DFT results

Compound	Case	Theory	Remark	Result
clean β-Si$_{3}$N$_{4}$(0001) surface	W atom (bonded to 4 N, and to 3 N of the surface) of intact adsorbed W(NtBu)2(NMe2)2, surface concentration Γ = 0.67 nm⁻²	HSE06 ΔSCF on r2SCAN+rVV10 geometries	not checked against measurements; the surface is metastable, as it has a lower form; partly dissociated, with a bond stretched by over 18%; less sure, as electrons probably drifted into a level that the hole pulls down; less sure for a transition metal in a compound	core-level W 4f7/2 binding-energy shift (relative to W bonded to 4 N in gaseous W(NtBu)2(NMe2)2) 2.02 eV
adsorbate-free Co(0001)	W atom (in F4W; bonded to 4 F, and to Co of the surface) of the adsorbed product of the step WF5* → WF4* + F* (earlier: WF6 dissociates at its bond to F), surface concentration Γ = 1.19 nm⁻²	r2SCAN ΔSCF on r2SCAN+rVV10 geometries	not checked against measurements; the product may have lower forms; less sure for a transition metal in a compound	E$_{B}$(W 4f7/2) + Φ(adsorbate-free surface) − E$_{B}$(W 4f7/2 of W bonded to 6 F in gas-phase WF$_{6}$) -7.36 eV; tungsten 4f7/2 chemical shift (initial-state part, relative to tungsten bonded to 6 F in WF$_{6}$ vapour, after adding the work function of the surface without adsorbates) -2.71 eV; final-state (FS) term of the W 4f7/2 CLS (ref. W bound to 6 F in WF$_{6}$ gas, adsorbate-free surface WF added) -4.65 eV
adsorbate-free Ti(0001)	W atom (in Cl4W; bonded to 4 Cl, and to 5 Ti of the surface) of the adsorbed product of the step WCl5 → WCl4* + Cl*, surface concentration Γ = 0.84 nm⁻²	r2SCAN ΔSCF on r2SCAN+rVV10 geometries	not checked against measurements; the product may have lower forms; less sure for a transition metal in a compound	E$_{B}$(W 4f7/2) + Φ(adsorbate-free surface) − E$_{B}$(W 4f7/2 of W bonded to 6 F in gas-phase WF$_{6}$) -10.12 eV; tungsten 4f7/2 chemical shift (initial-state part, relative to tungsten bonded to 6 F in WF$_{6}$ vapour, after adding the work function of the surface without adsorbates) -5.80 eV; final-state (FS) term of the W 4f7/2 CLS (ref. W bound to 6 F in WF$_{6}$ gas, adsorbate-free surface WF added) -4.32 eV
dimerized Ge(100) (2×1) fully covered by OH/H pairs, one per dimer, with the OH groups in line along one side of the row	W atom (in F5W; bonded to 5 F, and to O of the surface) of the adsorbed product of the step O-H* + WF6 → O-WF5* + HF, surface concentration Γ = 0.78 nm⁻²	PBEsol ΔSCF on r2SCAN+rVV10 geometries	not checked against measurements; the product may have lower forms; less sure, as electrons probably drifted into a level that the hole pulls down; less sure for a transition metal in a compound	W 4f7/2 chemical shift referenced to the tungsten atom bonded to 6 F in the free WF$_{6}$ molecule -5.06 eV
pristine TiN(100)	W atom (in F5W; bonded to 5 F, and to N of the surface) of the adsorbed product of the step WF6 → WF5* + F*, surface concentration Γ = 0.86 nm⁻²	PBEsol ΔSCF on r2SCAN+rVV10 geometries	not checked against measurements; the program warned about the relaxation's electronic state; the product may have lower forms; about the mean of a spin-split line; less sure for a transition metal in a compound	E$_{B}$(W 4f7/2) + Φ(adsorbate-free surface) − E$_{B}$(W 4f7/2 of W bonded to 6 F in gas-phase WF$_{6}$) -9.41 eV